Task: estimate the DFT (r2SCAN) result for a neutral missing niobium atom (VNb) in Nb-Pd-Sn compound NbPd6Sn (P4/mmm, No. 123) (periodic cell with 32 atoms).
Answer: DOS within ~0.4 eV of E_F 0.354 states/eV per atom

Q: What does hybrid DFT (HSE06) give for gold replacing cobalt (AuCo) (9-fold site) in Zr-Co-Zn compound ZrCoZn (P31m, No. 157) (1-in-9 replacement)?
A: The DOS within ~0.4 eV of E_F is 0.472 states/eV per atom, the spin polarization P close to the Fermi level is 10.41 % and the maximum site-projected spin moment is 1.896 μ_B.

Q: What does r2SCAN+rVV10 give for the Ca-Ag-Zn-Al compound Ca2Ag4ZnAl3 (P-4m2, No. 115)?
A: The DOS within ~0.4 eV of E_F is 0.445 states/eV per atom.

Task: estimate the DFT (r2SCAN) result for titanium replacing cobalt (TiCo) in Heusler FeCo2Ge (Fm-3m, No. 225) (1-in-16 replacement) (remark: doubtful).
Answer: DOS within ~0.4 eV of E_F 0.278 states/eV per atom, spin polarization P close to the Fermi level 27.65 %, cell spin magnetic moment 43 μ_B and maximum site-projected spin moment 3.143 μ_B

Q: What does DFT (r2SCAN) give for Ta4CuTe4Se4 (I-4m2, No. 119)?
A: The DOS within ~0.4 eV of E_F is 0.658 states/eV per atom.

Q: What does DFT (r2SCAN) give for the Zr-Nb-Co compound Zr3NbCo8 (Cm, No. 8) (remark: doubtful: the average over energy may be far from the value at the Fermi level itself, and can even change the other way)?
A: The DOS within ~0.4 eV of E_F is 1.234 states/eV per atom.

Task: estimate the HSE12 result for MgScAu2Si2 (magnesium scandium gold silicide) (Amm2, No. 38).
Answer: DOS within ~0.4 eV of E_F 0.236 states/eV per atom

Task: estimate the DFT (PBEsol) result for ruthenium replacing bismuth (RuBi) in anti-ThCr2Si2-type La2BiO2 (1-in-5 replacement).
Answer: DOS within ~0.4 eV of E_F 0.427 states/eV per atom, spin polarization P close to the Fermi level -12.40 %, cell spin magnetic moment 0.286 μ_B and maximum site-projected spin moment 0.409 μ_B

Q: What does DFT (PBEsol) give for CaAl2Si2 (calcium aluminum silicide) (P6_3/mmc, No. 194)?
A: The DOS within ~0.4 eV of E_F is 0.216 states/eV per atom.

Q: What does DFT (PBEsol) give for a neutral missing tantalum atom (VTa) in Ti-Ta-Nb-Ru compound Ti3Ta2NbRu6 (I4/mmm, No. 139) (periodic cell with 24 atoms)?
A: The DOS within ~0.4 eV of E_F is 0.475 states/eV per atom.

Task: estimate the DFT (r2SCAN) result for titanium replacing vanadium (Ti_V) (next to 8 V) in V-Rh compound V8Rh (I4/mmm, No. 139) (1-in-24 replacement).
Answer: DOS within ~0.4 eV of E_F 1.128 states/eV per atom

Q: What does OFR2 give for a neutral aluminum-on-molybdenum antisite (AlMo) in ordered W1.5Mo1.5Al (R32, No. 155) (periodic cell with 32 atoms)?
A: The DOS within ~0.4 eV of E_F is 0.453 states/eV per atom.

Q: What does DFT (r2SCAN) give for a neutral phosphorus-on-selenium antisite (PSe) (site 1 of 2) in Sc4PSe2S (P2/m, No. 10) (periodic cell with 32 atoms)?
A: The DOS within ~0.4 eV of E_F is 0.443 states/eV per atom.

Task: estimate the DFT (r2SCAN) result for a neutral Si vacancy (next to 1 C) in SnSi3C (C2/m) (30-atom cell).
Answer: DOS within ~0.4 eV of E_F 0.270 states/eV per atom

Task: estimate the hybrid DFT (HSE06) result for D019 Fe3Ga (P6_3/mmc, No. 194).
Answer: DOS within ~0.4 eV of E_F 0.372 states/eV per atom, spin polarization P close to the Fermi level -33.12 % and maximum site-projected spin moment 3.081 μ_B
In the lab, Fe3Ga (Fm-3m) shows an ordered moment of 1.5 μB (for Fe, 298 K, site A).

Task: estimate the hybrid DFT (HSE06) result for a neutral missing strontium atom (VSr) (site 1 of 4) in Sr4Ti4O11 (strontium titanium oxide) (Pmm2, No. 25) (periodic cell with 38 atoms).
Answer: DOS within ~0.4 eV of E_F 0.040 states/eV per atom, spin polarization P close to the Fermi level 44.12 %, cell spin magnetic moment 2 μ_B and maximum site-projected spin moment 0.135 μ_B

Task: estimate the r2SCAN+SOC result for bromine replacing tellurium (BrTe) in La3Te2S (P-3m1, No. 164) (1-in-8 replacement).
Answer: DOS within ~0.4 eV of E_F 0.645 states/eV per atom

Task: estimate the DFT (r2SCAN) result for a neutral missing barium atom (VBa) (site 1 of 2) in Ba3ScTi2O9 (barium scandium titanium oxide) (P-3m1, No. 164) (periodic cell with 30 atoms) (remark: doubtful).
Answer: DOS within ~0.4 eV of E_F 0.307 states/eV per atom, spin polarization P close to the Fermi level 15.44 %, cell spin magnetic moment 2.006 μ_B and maximum site-projected spin moment 0.816 μ_B

Task: estimate the hybrid DFT (HSE06) result for a neutral missing calcium atom (VCa) in CaMnNiP2 (calcium manganese nickel phosphide) (I-4m2, No. 119) (periodic cell with 25 atoms).
Answer: DOS within ~0.4 eV of E_F 0.258 states/eV per atom

Task: estimate the rSCAN result for Ta3W4N7 (tantalum tungsten nitride) (P-6m2, No. 187).
Answer: DOS within ~0.4 eV of E_F 0.409 states/eV per atom

Task: estimate the DFT (r2SCAN) result for a neutral missing niobium atom (VNb) in Heusler NbNi2Sn (periodic cell with 32 atoms) (remark: doubtful).
Answer: DOS within ~0.4 eV of E_F 0.525 states/eV per atom

Task: estimate the r2SCAN+rVV10 result for a neutral missing titanium atom (Va_Ti) in VTiTaC3 (vanadium titanium tantalum carbide) (P3m1, No. 156) (periodic cell with 24 atoms).
Answer: DOS within ~0.4 eV of E_F 0.319 states/eV per atom

Task: estimate the r2SCAN+SOC result for TaNb4Mo5 (P4/mmm).
Answer: DOS within ~0.4 eV of E_F 0.703 states/eV per atom

Q: What does DFT (PBEsol) give for a neutral scandium-on-gallium antisite (ScGa) in Sc-Pt-Ga-Al compound Sc3PtGa2Al3 (P-62m, No. 189) (periodic cell with 27 atoms) (remark: doubtful: the average over energy may be far from the value at the Fermi level itself, and can even change the other way)?
A: The DOS within ~0.4 eV of E_F is 0.495 states/eV per atom.

Task: estimate the DFT (PBEsol) result for aluminum replacing germanium (AlGe) in Co2Ge (cobalt germanide) (P4/nmm, No. 129) (1-in-8 replacement).
Answer: DOS within ~0.4 eV of E_F 1.101 states/eV per atom, spin polarization P close to the Fermi level -58.71 %, cell spin magnetic moment 15.17 μ_B and maximum site-projected spin moment 1.061 μ_B

Task: estimate the DFT (r2SCAN) result for bismuth replacing antimony (BiSb) in Ba2MgSbO6 (Fm-3m, No. 225) (1-in-4 replacement).
Answer: DOS within ~0.4 eV of E_F 0.657 states/eV per atom

Q: What does BEEF-vdW give for the Ni-Zn compound Ni7Zn3 (C2/m, No. 12)?
A: The DOS within ~0.4 eV of E_F is 1.021 states/eV per atom, the spin polarization P close to the Fermi level is -26.95 % and the maximum site-projected spin moment is 0.315 μ_B.

Q: What does hybrid DFT (HSE06) give for P substituting for Te in TiTe (Pnma) (1 in 16)?
A: The DOS within ~0.4 eV of E_F is 0.456 states/eV per atom.

Q: What does r2SCAN+SOC give for neutral interstitial gold (Au_i) in Sc-Rh-Au compound Sc5Rh2Au (Fmmm, No. 69) (periodic cell with 32 atoms)?
A: The DOS within ~0.4 eV of E_F is 0.800 states/eV per atom.

Task: estimate the DFT (r2SCAN) result for the Ca-Rh-Pt compound Ca2RhPt3 (R-3m, No. 166).
Answer: DOS within ~0.4 eV of E_F 0.485 states/eV per atom

Task: estimate the rev-vdW-DF2 result for LaScPd6 (P4/mmm).
Answer: DOS within ~0.4 eV of E_F 0.536 states/eV per atom

Q: What does r2SCAN+SOC give for ZrTaW4 (P63mc)?
A: The DOS within ~0.4 eV of E_F is 0.582 states/eV per atom and the alloy formation enthalpy from the P63/mmc parent compounds TaW2 and ZrW2 is -3.565 meV/atom.